cubic CrAl12 (space group No. 204)
functional: HSE06
remark: doubtful: it includes the strain energy of another functional's geometry
formation energy: 0.01 eV/atom

Fe5Pt4Co (space group P4/mmm)
functional: OFR2
remark: doubtful: it includes the strain energy of another functional's geometry
formation energy: -0.17 eV/atom

trigonal Li2Ta2SeS3 (space group No. 156)
functional: HSE06
formation energy: -1.35 eV/atom

cubic Pt7Cu (space group No. 225)
functional: r2SCAN
formation energy: -0.09 eV/atom

tetragonal In4N2AsSb (space group No. 115)
functional: WC
remark: doubtful: it includes the strain energy of another functional's geometry
formation energy: 0.19 eV/atom

tetragonal Cr2N (space group No. 141)
functional: HSE06
remark: doubtful: it includes the strain energy of another functional's geometry
formation energy: 0.47 eV/atom
experiment: Cr2N (P-31m): formation enthalpy = -31 kcal/mol, or -0.448 eV/atom

orthorhombic MgFePd6 (space group No. 63)
functional: PBEsol
formation energy: -0.26 eV/atom

CuFe5Se8 (space group F-43m)
functional: r2SCAN
remark: doubtful: the cell isn't fully relaxed
formation energy: -0.25 eV/atom

rhombohedral Au2Cu3 (space group No. 166)
functional: SOGGA
formation energy: 0.04 eV/atom

trigonal Zn3HfRh8 (space group No. 156)
functional: LDA
remark: doubtful: it includes the strain energy of another functional's geometry
formation energy: -0.11 eV/atom

tetragonal Pb6SiGeO2 (space group No. 123)
functional: HSE06
formation energy: 0.00 eV/atom

orthorhombic Zr2Ag2Tl3Sn (space group No. 69)
functional: vdW-DF-cx
remark: doubtful: it includes the strain energy of another functional's geometry
formation energy: -0.14 eV/atom